- the aqueous conversion of [Ge(C6H5O3)(OH)3(H2O)] (distorted octahedral, singlet, ligand bound by 1 carbonyl O and 1 phenolic O) to [Ge(C6H5O3)(OH)3] (trigonal bipyramidal, singlet, ligand bound by 1 carbonyl O and 1 phenolic O), balanced by liquid water; ligand, in any protonation state: maltolate: ωB97M-V/SMD//B3LYP-D4 with no outer waters (remark: not checked against measurements) standard Gibbs energy change at 25 °C -17.7 kJ mol⁻¹
- aqueous conversion of [MoO2(C6H4O2)(C6H5O2)(H2O)]⁻ (distorted octahedral, singlet, ligand bound by 3 phenolic O, protonated at phenolic O) to [MoO(C6H4O2)2(OH)]⁻ (octahedral, singlet, ligand bound by 4 phenolic O), balanced by liquid water; ligand, in any protonation state: catecholate: r2SCAN-D4/SMD//B3LYP-D4 with no outer waters (remark: not checked against measurements) standard Gibbs energy change at 25 °C -9.7 kJ mol⁻¹
- aqueous conversion of [AsO(C2H3O2)2(OH)2]⁻ (trigonal bipyramidal, singlet, ligand bound by 2 carboxyl O) to [As(C2H3O2)2(OH)4]⁻ (octahedral, singlet, ligand bound by 2 carboxyl O), balanced by liquid water; ligand, in any protonation state: acetate: ωB97M-V/SMD//B3LYP-D4 with 12 explicit outer waters and a learned potential's vibrations (remark: not checked against measurements; unsure by about 10 kJ/mol) standard Gibbs energy change at 25 °C 5.0 kJ mol⁻¹
- aqueous conversion of [Pt(CH3N5)(OH)4(H2O)] (octahedral, singlet, ligand bound by 1 ring N, protonated at ring N) to [Pt(CH2N5)(OH)3(H2O)2] (octahedral, singlet, ligand bound by 1 ring N), balanced by liquid water; ligand, in any protonation state: 5-aminotetrazolate: r2SCAN-D4/SMD//B3LYP-D4 with no outer waters (remark: not checked against measurements) standard Gibbs energy change at 25 °C 9.9 kJ mol⁻¹
- aqueous conversion of [Co(C7H4O3)(H2O)4] (octahedral, quartet, ligand bound by 1 carboxyl O and 1 phenolic O) to [Co(C7H4O3)(H2O)5] (octahedral, quartet, ligand bound by 1 carboxyl O), balanced by liquid water; ligand, in any protonation state: salicylate: r2SCAN-D4/SMD//B3LYP-D4 with no outer waters (remark: not checked against measurements) standard Gibbs energy change at 25 °C 29.7 kJ mol⁻¹
- the aqueous conversion of [Hf(C6H4NO2)(OH)(H2O)5]²⁺ (dodecahedral, singlet, ligand bound by 1 carboxyl O and 1 ring N) to [Hf(C6H5NO2)(OH)2(H2O)3]²⁺ (octahedral, singlet, ligand bound by 1 carboxyl O, protonated at ring N), balanced by liquid water; ligand, in any protonation state: picolinate: PBE0-D3(BJ)/SMD//B3LYP-D4 with no outer waters (remark: not checked against measurements) standard Gibbs energy change at 25 °C -8.7 kJ mol⁻¹
- aqueous conversion of [Ce(C2H6O7P2)(OH)(H2O)5]⁺ (dodecahedral, singlet, ligand bound by 2 phosphoryl O, protonated at alcohol O and phosphoryl O ×2) to [Ce(C2H5O7P2)(H2O)7]⁺ (tricapped trigonal prismatic, singlet, ligand bound by 2 phosphoryl O, protonated at alcohol O and phosphoryl O), balanced by liquid water; ligand, in any protonation state: 1-hydroxyethane-1,1-diphosphonate: PBE0-D3(BJ)/SMD//B3LYP-D4 with no outer waters (remark: not checked against measurements) standard Gibbs energy change at 25 °C 21.8 kJ mol⁻¹
- aqueous conversion of [VCl2(OH)2(H2O)2]⁻ (octahedral, triplet) to [VCl2(OH)2]⁻ (tetrahedral, triplet), water gained or lost referenced to the liquid: PBE0-D3(BJ)/SMD//B3LYP-D4 with no outer waters (remark: not checked against measurements) standard Gibbs energy change at 25 °C 1.2 kJ mol⁻¹
- aqueous conversion of [Cu(C4H4O4)(H2O)]⁻ (distorted T-shaped, singlet, ligand bound by 2 carboxyl O) to [Cu(C4H4O4)(H2O)2]⁻ (T-shaped, singlet, ligand bound by 1 carboxyl O), balanced by liquid water; ligand, in any protonation state: succinate: r2SCAN-D4/SMD//B3LYP-D4 with no outer waters (remark: not checked against measurements) standard Gibbs energy change at 25 °C 10.6 kJ mol⁻¹
- the aqueous conversion of [In(C5H8NO2)(H2O)4]²⁺ (octahedral, singlet, ligand bound by 1 amine N and 1 carboxyl O) to [In(C5H9NO2)(OH)(H2O)5]²⁺ (pentagonal bipyramidal, singlet, ligand bound by 1 carboxyl O, protonated at amine N), balanced by liquid water; ligand, in any protonation state: L-prolinate: ωB97M-V/SMD//B3LYP-D4 with no outer waters (remark: not checked against measurements) standard Gibbs energy change at 25 °C 22.8 kJ mol⁻¹
- aqueous conversion of [Mn(SO4)2(H2O)4]²⁻ (octahedral, sextet, ligand bound by 2 sulfuryl O) to [Mn(SO4)2(H2O)3]²⁻ (octahedral, sextet, ligand bound by 3 sulfuryl O), balanced by liquid water; ligand, in any protonation state: sulfate: r2SCAN-D4/SMD//B3LYP-D4 with no outer waters (remark: not checked against measurements) standard Gibbs energy change at 25 °C 7.9 kJ mol⁻¹
- aqueous conversion of [Co(C3H4N2)2(OH)(H2O)2]⁺ (trigonal bipyramidal, quartet, ligand bound by 2 ring N, protonated at ring N ×2) to [Co(C3H4N2)2(OH)(H2O)]⁺ (tetrahedral, quartet, ligand bound by 2 ring N, protonated at ring N ×2), balanced by liquid water; ligand, in any protonation state: imidazole: ωB97M-V/SMD//B3LYP-D4 with no outer waters (remark: not checked against measurements) standard Gibbs energy change at 25 °C -6.5 kJ mol⁻¹
- aqueous conversion of [Zn(C4H13N3)(H2O)3]²⁺ (octahedral, singlet, ligand bound by 3 amine N) to [Zn(C4H13N3)(H2O)]²⁺ (tetrahedral, singlet, ligand bound by 3 amine N), balanced by liquid water; ligand, in any protonation state: diethylenetriamine: ωB97M-V/SMD//B3LYP-D4 with no outer waters (remark: not checked against measurements) standard Gibbs energy change at 25 °C 4.2 kJ mol⁻¹
- aqueous conversion of [Ni(C2H3O2)3(H2O)3]⁻ (octahedral, triplet, ligand bound by 3 carboxyl O) to [Ni(C2H3O2)3(H2O)2]⁻ (octahedral, triplet, ligand bound by 4 carboxyl O), balanced by liquid water; ligand, in any protonation state: acetate: r2SCAN-D4/SMD//B3LYP-D4 with no outer waters (remark: not checked against measurements) standard Gibbs energy change at 25 °C 1.0 kJ mol⁻¹
- aqueous conversion of [Ce(C2H3O2)2(H2O)6]²⁺ (bicapped square antiprismatic, singlet, ligand bound by 4 carboxyl O) to [Ce(C2H3O2)2(H2O)5]²⁺ (capped square antiprismatic, singlet, ligand bound by 4 carboxyl O), balanced by liquid water; ligand, in any protonation state: acetate: ωB97M-V/SMD//B3LYP-D4 with no outer waters (remark: not checked against measurements) standard Gibbs energy change at 25 °C -5.9 kJ mol⁻¹
- aqueous conversion of [Cd(C2H3N3)2(H2O)4]²⁺ (octahedral, singlet, ligand bound by 2 ring N, protonated at ring N ×2) to [Cd(C2H3N3)2(H2O)3]²⁺ (trigonal bipyramidal, singlet, ligand bound by 2 ring N, protonated at ring N ×2), balanced by liquid water; ligand, in any protonation state: 1,2,4-triazole: ωB97M-V/SMD//B3LYP-D4 with no outer waters (remark: not checked against measurements) standard Gibbs energy change at 25 °C 11.9 kJ mol⁻¹
- aqueous conversion of [Sc(C2O4)2(H2O)3]⁻ (pentagonal bipyramidal, singlet, ligand bound by 4 carboxyl O) to [Sc(C2O4)2(H2O)2]⁻ (octahedral, singlet, ligand bound by 4 carboxyl O), balanced by liquid water; ligand, in any protonation state: oxalate: ωB97M-V/SMD//B3LYP-D4 with no outer waters (remark: not checked against measurements) standard Gibbs energy change at 25 °C 2.9 kJ mol⁻¹
- aqueous conversion of [Ga(CH2N5)(CH3N5)(OH)2(H2O)] (trigonal bipyramidal, singlet, ligand bound by 2 ring N, protonated at ring N) to [Ga(CH3N5)2(OH)3] (trigonal bipyramidal, singlet, ligand bound by 2 ring N, protonated at ring N ×2), balanced by liquid water; ligand, in any protonation state: 5-aminotetrazolate: ωB97M-V/SMD//B3LYP-D4 with no outer waters (remark: not checked against measurements) standard Gibbs energy change at 25 °C 7.4 kJ mol⁻¹
- aqueous conversion of [ZnI2(H2O)2] (tetrahedral, singlet) to [ZnI2(H2O)4] (octahedral, singlet), water gained or lost referenced to the liquid: PBE0-D3(BJ)/SMD//B3LYP-D4 with no outer waters (remark: not checked against measurements) standard Gibbs energy change at 25 °C 39.1 kJ mol⁻¹
- aqueous conversion of [RuO2(C4H4O6)(H2O)] (trigonal bipyramidal, triplet, ligand bound by 1 alcohol O and 1 carboxyl O, protonated at alcohol O and carboxyl O) to [RuO(C4H5O6)(OH)3] (square pyramidal, singlet, ligand bound by 1 alcohol O, protonated at alcohol O and carboxyl O ×2), balanced by liquid water; ligand, in any protonation state: L-tartrate: PBE0-D3(BJ)/SMD//B3LYP-D4 with no outer waters (remark: not checked against measurements) standard Gibbs energy change at 25 °C 19.6 kJ mol⁻¹
- aqueous conversion of [Zr(C3H2O4)(OH)(H2O)4]⁺ (distorted pentagonal bipyramidal, singlet, ligand bound by 2 carboxyl O) to [Zr(C3H2O4)(OH)(H2O)3]⁺ (octahedral, singlet, ligand bound by 2 carboxyl O), balanced by liquid water; ligand, in any protonation state: malonate: r2SCAN-D4/SMD//B3LYP-D4 with no outer waters (remark: not checked against measurements) standard Gibbs energy change at 25 °C 11.2 kJ mol⁻¹
- the aqueous conversion of [Ce(H2PO4)2(H2O)6]⁺ (square antiprismatic, doublet, ligand bound by 2 phosphoryl O, protonated at phosphoryl O ×4) to [Ce(H2PO4)2(H2O)7]⁺ (tricapped trigonal prismatic, doublet, ligand bound by 2 phosphoryl O, protonated at phosphoryl O ×4), balanced by liquid water; ligand, in any protonation state: phosphate: PBE0-D3(BJ)/SMD//B3LYP-D4 with no outer waters (remark: not checked against measurements) standard Gibbs energy change at 25 °C 9.4 kJ mol⁻¹
- the aqueous conversion of [WO2(H2SiO4)(H3SiO4)(OH)(H2O)]²⁻ (distorted octahedral, singlet, ligand bound by 2 O, protonated at O ×5) to [WO2(H2SiO4)(H3SiO4)(OH)]²⁻ (octahedral, singlet, ligand bound by 3 O, protonated at O ×5), balanced by liquid water; ligand, in any protonation state: silicate: LC-ωPBE-D3(BJ)/SMD//B3LYP-D4 with no outer waters (remark: not checked against measurements) standard Gibbs energy change at 25 °C -5.2 kJ mol⁻¹
- aqueous conversion of [ScBr(H2O)5]²⁺ (octahedral, singlet) to [ScBr(H2O)7]²⁺ (square antiprismatic, singlet), water gained or lost referenced to the liquid: PBE0-D3(BJ)/SMD//B3LYP-D4 with no outer waters (remark: not checked against measurements) standard Gibbs energy change at 25 °C 22.7 kJ mol⁻¹